Compound, Case, Theory, Remark, Cross-section for nuclear stopping at an energy of 190 eV [eV Å²], Cross-section for nuclear stopping at an energy of 571 eV [eV Å²], Cross-section for nuclear stopping at an energy of 1902 eV [eV Å²], Cross-section for nuclear stopping at an energy of 5706 eV [eV Å²]
pair of neutral Ta and Hg atoms in vacuum, "lowest electronic state found, classical scattering, repulsive part of the potential, Ta projectile on a stationary Hg target, lab-frame energy", scalar-relativistic r2SCAN, not checked against measurements, 537, 1060, 2110, 3730